SO2Br⁻ formation by electron attachment to gas-phase SO2Br2 with loss of a neutral bromine atom by r2SCAN-D4//ωB97X-D3(BJ) (remark: not checked against measurements) => E_th (thermochemical, 0 K) -2.12 eV
gas-phase ion-pair formation e⁻ + CrO2H(OiPr) → Cr(O)H(OiPr)⁺ + O⁻ + e⁻ by ωB97M-V//ωB97X-D3(BJ) (remark: not checked against measurements; the double hybrid and the other functionals disagree) => E_th (thermochemical, 0 K) 11.80 eV
the gas-phase dissociative ionization e⁻ + AlHF2 → AlF2 + H⁺ + 2 e⁻ by CCSD(T)//ωB97X-D3(BJ) (remark: not checked against measurements) => E_th (thermochemical, 0 K) 17.27 eV
LaBr + O⁺ + 2e⁻ channel in the electron ionization of gas-phase LaOBr by ωB97M-V//ωB97X-D3(BJ) (remark: not checked against measurements; a ground state's spin is unsure; spin-contaminated) => E_th (thermochemical, 0 K) 21.45 eV
InH2(AsH3)⁻ formation by electron attachment to gas-phase InH3(AsH3) with loss of a neutral hydrogen atom by r2SCAN-D4//ωB97X-D3(BJ) (remark: not checked against measurements) => E_th (thermochemical, 0 K) 1.69 eV
CaI + I⁺ + 2e⁻ channel in the electron ionization of gas-phase CaI2 by PBE0-D3(BJ)//ωB97X-D3(BJ) (remark: not checked against measurements) => E_th (thermochemical, 0 K) 14.00 eV
the gas-phase dissociative ionization e⁻ + Pt(CO)2(NCMe) → Pt(CO)(NCMe) + CO⁺ + 2 e⁻, NCMe: acetonitrile by B2GP-PLYP-D3(BJ)//ωB97X-D3(BJ) (remark: not checked against measurements) => E_th (thermochemical, 0 K) 14.72 eV
the gas-phase ion-pair formation e⁻ + ZnEt(NEt2) → ZnEt⁻ + NEt2⁺ (rearranged) + e⁻ by PBE0-D3(BJ)//ωB97X-D3(BJ) (remark: not checked against measurements) => E_th (thermochemical, 0 K) 7.32 eV